Calculated properties

The Nb(Zr)–Hf(Zr) complex in baddeleyite (zirconia) (charge -1, spin 1, about C1 symmetry, nucleus: Hf with 7 O at 2.06 to 2.25 Å, part of the defect, 4.06 Å from the atom with the most spin) was studied in DD-PBE0 on HSE06 geometries (remark: hardly checked against measurements for such a metal; the isotropic part lacks core polarization), where its ¹⁷⁷Hf Fermi contact hyperfine interaction equals 2.56 MHz and its ¹⁷⁷Hf anisotropic hyperfine parameter b (A∥ = a + 2b) equals 0.28 MHz. Within rev-vdW-DF2, the reaction Zr(CH3)2* → Zr(CH2)(CH3)* + H* on Si-terminated ZrSi2(021) (axes c < a < b) is found to have a C-H separation at the saddle point for the dissociating bond of 1.61 Å, an absolute value of the transition-state imaginary frequency, frozen slab of 1080 1/cm, a q_ads(TS), net Bader charge of -0.13 e and a ZPE correction to Ea,fwd of -0.13 eV. Within CCSD(T)//ωB97X-D3(BJ), the ligand redistribution MoO2I2(g) + BCl3(g) → MoO2ClI(g) + BCl2I(g) (remark: not checked against measurements; a lower saddle may exist; its basis overbinds saddles with such heavy atoms, so the barrier is probably too low) is found to have a TS enthalpy at 298 K relative to separated reactants (singlet pathway, step 1 of 2) of 34.3 kJ mol⁻¹. Within ωB97M-V//r²SCAN+rVV10, the ligand transfer F* + AlCl2(CH3) → Cl* + AlFCl(CH3), which hands Cl to a top Hf atom (originally bonded to 5 F and 3 O) on fluorinated (-111) surface of monoclinic HfO2 with 18.3 F atoms per nm² (1.31 nm² cell) (remark: not checked against measurements; other bonds change too; the starting site has a lower form; the surface is metastable, as it has a lower form) is found to have a ΔE (most strongly bound state found → separated products) of 2.16 eV. An F atom (in a molecule with no bond to the surface; bonded to Br) of intact adsorbed BrF3 on low-cristobalite SiO2 (101) facet terminated by single silanols at 4.9/nm² (coverage 0.61 per nm²) was studied in r²SCAN ΔSCF on r²SCAN+rVV10 geometries (remark: not checked against measurements; less sure, as electrons probably drifted into a level that the hole pulls down), where its F 1s core-level shift relative to F bonded to Br in gas-phase BrF3 (heavy-atom neighbor at 1.74 Å) equals -1.73 eV and its final-state (screening) part of the F 1s shift (relative to F bonded to Br in gaseous BrF3, 1.74 Å from its heavy neighbour) equals -1.29 eV. Within LAK on r²SCAN geometries, silicon (space group Fd-3m) with a substitutional manganese concentration of 1.5×10²¹ atoms/cm³ (3.12 at.%) (periodic array of neutral dopants, at the undoped r2SCAN lattice, no spin-orbit coupling) (remark: not checked against measurements; its carriers are neither clearly free nor bound; the valence band edge is ill-defined) is found to have a ΔE on doping, lowest split VBM level (majority spin) of -0.493 eV, a spectral weight (SW) of the lowest-energy majority-spin level arising from VBM splitting of 50 %, a ΔE_VBM (doped − undoped, 2nd-lowest sublevel, maj. spin) of 0.993 eV and a majority-spin spectral weight of the second-lowest VBM sublevel of 44 %. Within DD-PBE0 on HSE06 geometries, the Ni(i)–In(Si) complex in diamond cubic silicon (Fd-3m, cubic) (charge 0, spin 1/2, about Cs symmetry, nucleus: Si with 4 Si at 2.33 to 2.45 Å and 1 Ni at 2.37 Å, 2.37 Å from the atom with the most spin, mean of 2 alike) (remark: the isotropic part lacks core polarization) is found to have a Fermi-contact hyperfine coupling a for silicon-29 of 10.0 MHz and an axial component b of the ²⁹Si hyperfine tensor (A∥ = a + 2b) of 1.11 MHz. The etch step (*Cl)(*SH)2ZnCl → the surface without it + ZnCl2(g) (ZnCl2 leaving; once the site has reacted with 2 HCl) on bare zinc-blende ZnS(110) (1.22 nm² cell) was studied in HSE06-D3(BJ)//r²SCAN+rVV10 (remark: not checked against measurements), where its energy of reaction with the products at infinite separation equals 1.32 eV. Within optB88-vdW//rev-vdW-DF2, adsorbed HI splitting into H* and I* on the Al/Rh-terminated RhAl (110) facet precovered with 4.9 I per nm² (1.01 nm² cell) (remark: the same calculation in rev-vdW-DF2 missed its lab check on clean surfaces' barriers; an adsorbed state may be short-lived; a lower path, on which other bonds change too, may exist) is found to have an activation energy from the adsorbed reactant of 0.41 eV. The reaction O(surface) + F2(g) → 2 F(surface) + 1/2 O2(g) on anatase TiO2(001) following replacement of oxygen by fluorine on the bare surface, 5.5 O/nm² removed and 2 F added per O (1.28 nm² cell) was studied in r²SCAN+rVV10 (remark: not checked against measurements; the starting surface has a lower form), where its average ΔE of reaction over the coverage range from zero to the present coverage equals -5.21 eV. Within r²SCAN molecular dynamics, a recoiling Si atom in SiC (P63mc) (4H polytype, on one of the polytype's inequivalent sites, bonded to 4 C, 192-atom cell at 0 K, kicked about 3° off [0001], 3° from pointing at a bonded neighbour, on a line that passes 0.1 Å from the C atom 1.9 Å ahead) is found to have a maximum PKA displacement at a recoil energy of 35.7 eV of 1.48 Å, a maximum PKA displacement at a recoil energy of 42.8 eV of 1.68 Å, a maximum PKA displacement at a recoil energy of 51.4 eV of 1.89 Å, a maximum PKA displacement at a recoil energy of 56.3 eV of 2.03 Å, a maximum PKA displacement at a recoil energy of 61.6 eV of 2.44 Å and a maximum PKA displacement at a recoil energy of 67.5 eV of 5.08 Å. Within r²SCAN ΔSCF on r²SCAN+rVV10 geometries, a C atom (in C5H13O2Si; bonded to 3 H and C) of reacted Si(nPr)(OMe)3 (split into C5H13O2Si (on W) and CH3O (on W)) on bare W(110) (coverage 0.67 per nm²) (remark: not checked against measurements; other products may be lower) is found to have an initial-state part of the C 1s shift (relative to C bonded to 3 H and C in gaseous Si(nPr)(OMe)3, after adding the adsorbate-free surface's work function) of 0.95 eV. α-Ga2O3 (R-3c) with Hf/(Hf+Ga) = 3.12% (1.3×10²¹ cm⁻³) (periodic array of neutral dopants, at the undoped r2SCAN lattice, no spin-orbit coupling) was studied in LAK on r²SCAN geometries (remark: not checked against measurements), where its root-mean-square matrix element for electron scattering by dopants, multiplied by the cell volume, at wavevector transfer 0.70 Å⁻¹ and 1.31 eV from the band edge equals 33 eV Å³. Within optB88-vdW//rev-vdW-DF2, the reaction Si3H8* → SiH3SiHSiH3* + H* on Si-terminated NiSi2(111) precovered with 1.7 PF3 per nm² (1.15 nm² cell) (remark: the same calculation in rev-vdW-DF2 missed its lab check on clean surfaces' barriers) is found to have an activation energy from the adsorbed reactant of 0.68 eV and a transition-state level on the energy profile, with the gas-phase reactant as zero of -0.09 eV. Within PBEsol, (Sc, Li) co-doped rutile TiO2 (1 Ti-site Sc and 1 interstitial Li in 16 f.u.) (lowest arrangement found, stress-free, space group P1, the ideal rutile cell's axes a ≤ b, single domain at 0 K and fixed strain) (remark: the same calculation in r2SCAN+rVV10 missed its lab check; the rutile cell can't hold a distortion that may lower it; the cell is polar, so this may be a frozen ferroelectric's response; undoped rutile TiO2 comes out much too soft) is found to have a mean zero-frequency dielectric permittivity ε(0) of 213, a static κ along the a axis of 175, a static εr along b of 178 and a static k value in the c direction of 285. Within HSE06, As on O's site in wurtzite ZnO (P63mc) (net spin 2 μB at charge +1 and 1 μB at charge 0) (remark: from an extrapolated curve; such barriers missed their lab check, and real ones can be far lower) is found to have a classical electron-capture energy barrier from the crossing of the configuration-coordinate curves, initial charge +1 of 0.12 eV and an Eb,p (classical, CC diagram, q = 0 before capture) of 0.24 eV.